Calculated properties

amorphous HfO₂ surface with an OH density of 6.7 nm⁻², HfCl4 adsorbed on a full inhibitor layer of butyl(dimethylamino)dimethylsilane (bound by SiMe2(nBu)(NMe2) + H* → SiC6H15* + C2H7N; 2.5 per nm²), less one molecule per cell,, in-plane cell area 1.19 nm², pressure of the gas 10 Pa by transition-state theory on HSE06-D3(BJ)//r2SCAN+rVV10 (remark: not checked against measurements; one patch of a glass that a learned potential made; with estimated vibrations) => log10 of the equilibrium fractional coverage by the intact molecule at 250 °C, ignoring reactions 0.0
pristine Ru(0001), reaction [C7H18NSi]* + Ru(EtCp)2 → EtCp* + [C7H18NSi]Ru(EtCp)* (Ru(EtCp)2 = bis(ethylcyclopentadienyl)ruthenium) at a full inhibitor layer of (diethylamino)trimethylsilane (bound by SiMe3(NEt2) → SiC7H18N* + ½ H2; 1.9 per nm²), in-plane cell area 1.57 nm², pressure of the gas 10 Pa by transition-state theory on r2SCAN+rVV10 (remark: not checked against measurements; from a constrained structure, not a true saddle; the final products' energy is unknown; with estimated vibrations) => log10 of the net rate per site in s⁻¹ at 150 °C, for this reaction in the absence of competing ones -50.9, log10 of the net rate per site in s⁻¹ at 250 °C, for this reaction in the absence of competing ones -41.5, log10 of the net rate per site in s⁻¹ at 350 °C, for this reaction in the absence of competing ones -35.0
Cu(100) bearing 0.5 ML of fourfold-hollow Cl in a centred (2×2) arrangement, reaction HfCl4 → HfCl4 (which only trades Cl with the surface, and is left with no bond to it), in-plane cell area 1.01 nm², pressure of the gas 10 Pa by transition-state theory on rev-vdW-DF2//r2SCAN+rVV10 (remark: this method missed its lab check on sticking probabilities; a product has no bond to the surface, and might desorb; the product can fall back, so it assumes a further step that takes 1 s) => log10 of the net rate per site in s⁻¹ at 150 °C, for this reaction in the absence of competing ones -10.5, log10 of the net rate per site in s⁻¹ at 250 °C, for this reaction in the absence of competing ones -9.6, log10 of the net rate per site in s⁻¹ at 350 °C, for this reaction in the absence of competing ones -9.9, log10 of the net rate per site in s⁻¹ at 450 °C, for this reaction in the absence of competing ones -10.2
a-Si₂N₂O with NH₂, OH and NH surface densities of 1.7, 3.4 and 3.4 nm⁻², reaction N-H* + Ru(PhEt)(Et-chd) → N-Ru(PhEt)(Et-chd·H)* (Ru(PhEt)(Et-chd) = (1-ethyl-1,4-cyclohexadiene)(ethylbenzene)ruthenium), in-plane cell area 1.18 nm² by ωB97M-V//r2SCAN+rVV10 (remark: not checked against measurements; its edge-sharing tetrahedra may be unusually reactive; one patch of a glass that a learned potential made; the slab has a lower form) => ΔE_rxn (separated reactants → adsorbed products) 0.14 eV
TiN (100), bare, reaction [C4H9S]* + ZrCp(NMe2)3 → NMe2* + [C4H9S]Zr(C5H5)(NMe2)2 (ZrCp(NMe2)3 = (cyclopentadienyl)tris(dimethylamido)zirconium) at a full inhibitor layer of butanethiol (bound by BuSH → C4H9S* + ½ H2; 5.6 per nm²), in-plane cell area 1.78 nm² by rev-vdW-DF2//r2SCAN+rVV10 (remark: not checked against measurements; a structure isn't fully relaxed; from a constrained structure, not a true saddle; the reference layer relaxed to a lower form) => energy of the transition state with respect to the separated reactants 7.33 eV, activation energy from the adsorbed state 7.82 eV
amorphous Si₃N₄, surface groups: 4.3 NH₂/nm² + 4.3 NH/nm², reaction N-H* + HfCp(NMe2)3 → N-Hf(C5H5)(NMe2)2* + HNMe2 (HfCp(NMe2)3 = (cyclopentadienyl)tris(dimethylamido)hafnium) at a full inhibitor layer of octylphosphonic acid (bound by OctPO3H2 + NH2* → PC8H18O3* + NH3; 4.3 per nm²), in-plane cell area 1.16 nm², pressure of the gas 10 Pa by transition-state theory on ωB97M-V//r2SCAN+rVV10 (remark: not checked against measurements; from a constrained structure, not a true saddle; its edge-sharing tetrahedra may be unusually reactive; one patch of a glass that a learned potential made; other bonds change too; the slab has a lower form; with estimated vibrations) => log10(k/s⁻¹) from the adsorbed state at 250 °C -121.3
amorphous SiO₂ surface with an OH density of 4.1 nm⁻², reaction O-H* + Ru(tmm)(CO)3 → O-Ru(CO)3(tmm·H)* (Ru(tmm)(CO)3 = tricarbonyl(trimethylenemethane)ruthenium) at a full inhibitor layer of (dimethylamino)dimethyl(3,3,3-trifluoropropyl)silane (bound by SiMe2(C2H4CF3)(NMe2) + H* → SiC5H10F3* + C2H7N; 2.1 per nm²), in-plane cell area 1.45 nm² by ωB97M-V//r2SCAN+rVV10 (remark: not checked against measurements; one patch of a glass that a learned potential made; the slab has a lower form) => ΔE_rxn (separated reactants → adsorbed products) -0.15 eV
NH₂/H-terminated Si(100)-(2×1) (one of each per dimer, all NH₂ on the same side of the dimer row), reaction N-H* + MoCl5 → N-MoCl4* + HCl, in-plane cell area 1.18 nm², pressure of the gas 10 Pa by transition-state theory on r2SCAN+rVV10 (remark: this method missed its lab check on sticking probabilities; a higher saddle may lie on the way; includes a rearrangement of the surface; the adsorbed molecule has a nearly broken bond; the saddle covers only part of the step; the saddle may be that of another motion) => Arrhenius activation energy referenced to the adsorbed state at 250 °C 0.90 eV, base-10 logarithm of the Arrhenius A factor for reaction from the adsorbed precursor state in s⁻¹ at 250 °C 11.6, log10(k/s⁻¹) from the adsorbed state at 250 °C 3.0